Computed values

DFT-PBEsol predicts that tetragonal RuNb₄Ta₅ in P4/mmm, tetragonal has a formation energy of -0.10 eV per atom.
DFT-PBEsol predicts that PbGe11O16 in C222 has a formation energy of -1.34 eV per atom.
DFT-r2SCAN predicts that orthorhombic AuHg₃Pt₄Zr in Fmm2, orthorhombic has a formation energy of -0.13 eV per atom.
DFT-r2SCAN predicts that Nb2V3Ru3 in Cmmm has a formation energy of -0.29 eV per atom.
SevenNet-0 (machine-learned potential) gives orthorhombic Zn₅PtLa₆ in Cmmm, orthorhombic a formation energy of -0.47 eV per atom.
DFT-PBEsol gives In7P6As in Cm a formation energy of -0.21 eV per atom.
SOGGA predicts that monoclinic ordered HgSe₀.₅S₀.₅ in Cm, monoclinic has a formation energy of -0.16 eV per atom.
MACE-MPA-0 (machine-learned potential) gives triclinic Al₃YLa₄O₁₂ in P-1, triclinic a formation energy of -3.44 eV per atom.
MS0 predicts that monoclinic Sb₄Sc₃BiSe₆Te₆ in Pm, monoclinic (remark: doubtful: it includes the strain energy of another functional's geometry) has a formation energy of -0.69 eV per atom.
DFT-HSE06 gives tetragonal ZnRhHf₂ in P4/mmm, tetragonal (remark: doubtful: it includes the strain energy of another functional's geometry) a formation energy of -0.58 eV per atom.
DFT-HSE06 gives cubic AlCa₃O in Pm-3m, cubic a formation energy of -1.27 eV per atom.
MS-PBEl gives Cu4Co2SiGeO10 in Cm (remark: doubtful: it includes the strain energy of another functional's geometry) a formation energy of -1.11 eV per atom.